Crystal; System; Method; Remark; Result
an isolated pair of neutral Tc and Cs atoms; lowest electronic state found, relative to the separate atoms; scalar-relativistic CCSD(T); not checked against measurements; "interaction energy (0.35 Å apart) 8876.1 eV; interaction energy (0.4 Å apart) 6128.3 eV; interaction energy (0.45 Å apart) 4426.2 eV; interaction energy (0.5 Å apart) 3291.2 eV; interaction energy (0.6 Å apart) 1881.3 eV; interaction energy (0.7 Å apart) 1091.0 eV"
fourth transition state in the aqueous cleavage of the Si-N bond of Si(NH2)3-NHSi(CH3)3 (a cluster model of SiCN) by HF2⁻; "3 further explicit waters, etchant at 1 mol/L, associative path; at this point: Si-N breaks"; ωB97M-V/SMD//B3LYP-D4; -; "Si-N Wiberg bond order (bond to the leaving group) 0.08; intrinsic atomic orbital charge on the central Si 1.84 e; intrinsic atomic orbital charge on the leaving N -1.01 e"
amorphous In-Ga-Zn oxide (In:Ga:Zn = 2:1:2); "O atom (neighbours Ga at 1.85 Å (which has 3 O), Zn at 2.13 Å (5 O), Zn at 2.14 Å (5 O), In at 2.26 Å (5 O); 2.87 Å from the defect) at an O vacancy (charge +1; the missing O was bonded to 2 In, 1 Ga and 1 Zn; nearest metals Ga at 1.8 Å, Zn at 1.9 Å, In at 2.7 Å, In at 2.7 Å and Zn at 3.3 Å)"; HSE06 on r²SCAN geometries; "not checked against measurements; a learned potential made the glass; this form is never the stable one in HSE06"; "isotropic ¹⁷O hyperfine coupling -31.8 MHz; principal ¹⁷O hyperfine value (smallest in size) -23.4 MHz; principal ¹⁷O hyperfine value (middle in size) -23.5 MHz; principal ¹⁷O hyperfine value (largest in size) -48.4 MHz"
amorphous InGaZnO4 (cooled at 270 K/ps); In atom (bonded to 6 O at 2.12 to 2.32 Å), defect-free, quenched sample 2; r²SCAN with semicore states; "such values missed their lab check, which had only other elements; a learned potential made the glass"; quadrupole coupling C_Q of ¹¹⁵In -163 MHz
p(2×2) asymmetric-dimer reconstruction of clean Si(100); In atom (bonded to 2 Si of the surface) of reacted InCl3 (split into In (on Si) and 3 × Cl (on Si)), at a coverage of 0.85/nm²; r²SCAN ΔSCF on r²SCAN+rVV10 geometries; "its lab check passed, but had no case like this; its calibration, in a metal, may not carry over; other products may be lower; less sure, as electrons probably drifted into a level that the hole pulls down"; core-level In 3d5/2 binding energy (from the vacuum level of the adsorbate-free surface, calibrated to one measured line) 449.81 eV
reaction TiCpN* → Ti(Cp)* + N* on N/Ti-terminated TiN(100); -; harmonic transition-state theory on RPBE//rev-vdW-DF2; -; "log10 of the forward rate constant in s⁻¹ (200 °C) -15.9; log10 of the forward rate constant in s⁻¹ (300 °C) -10.7; log10 of the forward rate constant in s⁻¹ (400 °C) -7.0; log10 of the backward rate constant in s⁻¹ (300 °C, per site at unit coverages) 11.6"
Sn (single atom) / free-standing pristine 1L 1H-MoTe₂; -; RPBE on r²SCAN+rVV10 geometries; "the same calculation in r2SCAN+rVV10 missed its lab check; a lower state that displaces an atom of the sheet isn't counted"; binding energy (at its deepest site, against the free atom, positive if bound) 0.70 eV
bare Mo(110) versus amorphous SiO2 with 4.1 OH per nm²; initial uptake of (ethylcyclopentadienyl)(pyrrolyl)ruthenium with no inhibitor, precursor at 10 Pa; transition-state theory on rev-vdW-DF2//r²SCAN+rVV10 (no better than guessing on published processes); "this method missed its lab check on sticking probabilities; first steps on ideal surfaces, not a film's selectivity; one patch of a glass that a learned potential made; the limits are for a further step that takes 1 s or no time; the slab has a lower form; this approach missed its lab check on selectivity; uptake on Mo(110) may be too high; uptake on SiO2 is rough"; "lower limit of log10 of the uptake rate on Mo(110) over that on SiO2 (150 °C) 0.0; upper limit of log10 of the uptake rate on Mo(110) over that on SiO2 (150 °C) 6.9"
distorted form of the adsorbate-free c-TaN(100) surface; "B atom (in B2H6; bonded to 3 H, and to N and Ta of the surface) of reacted B2H6 (rearranged), at a coverage of 0.65/nm²"; r²SCAN ΔSCF on r²SCAN+rVV10 geometries; "its lab check passed, but had no case like this; the thin slab distorts; the surface is metastable, as it has a lower form; the slab is probably too thin, so it may be 0.4 eV off; other products may be lower"; core-level B 1s binding energy (from the Fermi level, calibrated to one measured line) 190.73 eV
tBuOH adsorbed on Si0.5Ge0.5(100)-(2×1), with one H on each dimer atom; coverage 0.82 per nm², intact; HSE06-D3//r²SCAN+rVV10; "not checked against measurements; one random arrangement of the alloy; at best metastable, as a reacted form is lower in r2SCAN+rVV10"; adsorption energy (negative if bound) -0.40 eV
amorphous In-Ga-Zn-O (In:Ga:Zn = 1:4:1); "Ga atom (bonded to 4 O; 2.00 Å from the defect) at an O vacancy (charge +2; the missing O was bonded to 3 Ga; nearest metals Ga at 2.0 Å, Ga at 2.1 Å, Ga at 2.2 Å, Ga at 2.9 Å and Ga at 3.5 Å)"; LAK on r²SCAN geometries; "such values missed their lab check; a learned potential made the glass; includes a lasting rearrangement of the glass"; quadrupole coupling C_Q of ⁷¹Ga 25.6 MHz
HCOOH(a) → HCOO(a) + H(a) on the Rh(111) surface with a preadsorbed carbon density of 4.0 atoms/nm²; slab cell with a surface area of 1.01 nm²; optB88-vdW//rev-vdW-DF2; "the same calculation in rev-vdW-DF2 missed its lab check on clean surfaces' barriers; the clean surface's value is doubtful"; energy of the transition state less that on the clean surface, both relative to the gas 0.20 eV
gas-phase reaction WBr5 + SiH4 → WHBr4 + SiH3Br; -; ωB97M(2)//PBE0-D3(BJ); "not checked against measurements; spin-orbit coupling is treated only roughly"; reaction enthalpy at 298 K 11.3 kJ/mol
gallium nitride; Moᵢ; DFT-r2SCAN; -; "Bader charge of the Mo atom (defect charge +4) 1.64 e; Bader charge of the Mo atom (defect charge +3) 1.46 e; Bader charge of the Mo atom (defect charge +2) 1.14 e; Bader charge of the Mo atom (defect charge +1) 0.77 e"
isolated system of one neutral helium atom and one neutral aluminum atom; for the lowest-energy unrestricted determinant found; scalar-relativistic r²SCAN; -; "net number of unpaired spins (0.25 Å apart) 3; net number of unpaired spins (0.3 Å apart) 3; net number of unpaired spins (0.35 Å apart) 3; net number of unpaired spins (0.4 Å apart) 3; net number of unpaired spins (0.45 Å apart) 1; net number of unpaired spins (0.5 Å apart) 1"
wz-AlN with a cation-site B concentration of 4.17%; (0001)-oriented film at -2% biaxial strain, single Al₄₆B₂N₄₈ special quasirandom structure, monodomain; DFT (LDA); not checked against measurements; "piezoelectric constant e33 1.25 C/m²; piezoelectric constant e31 -0.76 C/m²; piezoelectric constant e15 -0.49 C/m²; piezoelectric constant e31,f of a clamped film -1.09 C/m²"